First-principles data

r2SCAN+rVV10 run on C20H10Br2N2 in C2/c finished: C 2p orbital occupancy per atom = 2.7, barycentre of the filled part of the C 2p band referenced to the valence band edge E_v = -5.02 eV, H 1s orbital occupancy per atom = 0.7, barycentre of the filled part of the H 1s band referenced to the valence band edge E_v = -5.91 eV, N 2p orbital occupancy per atom = 3.5, barycentre of the filled part of the N 2p band referenced to the valence band edge E_v = -3.94 eV
DFT-r2SCAN run on Ag₅MgS₄ in #71 finished: electric field gradient (EFG) V_zz at magnesium nuclei = 0.79 ×10²¹ V/m², η_Q(Mg) = 0.80, magnitude of C_Q(Mg) = 3.79 MHz, highest Mg NQR frequency = 1.04 MHz